DFT results

With rev-vdW-DF2, we obtain for a single Al adatom on β-Si3N4(10-10) with 4.5 NH2 and 4.5 NH per nm² (unreacted adsorbed state) (remark: the same calculation in r2SCAN+rVV10 missed its lab check; may include a change of the surface itself) an adatom adsorption energy vs. free atom, sign chosen so that positive means bound of 1.20 eV.